Calculated properties

## wurtzite gallium(III) nitride, phosphorus on the nitrogen site paired with a vacancy on the nitrogen sublattice (P(N)–V(N)), charge 0, spin 1/2, about Cs symmetry, nucleus: Ga with 4 N at 1.93 to 1.94 Å, 6.19 Å from the atom with the most spin
hybrid DFT (HSE06) results
⁶⁹Ga quadrupole coupling constant: 3.43 MHz
η: 0.11
net spin within the atom's Voronoi cell: 0.010 electrons
atomic s spin population ρs (PAW sphere): 0.003 electrons
atomic p spin population ρp (PAW sphere): 0.006 electrons
atomic d spin population ρd (PAW sphere): 0.002 electrons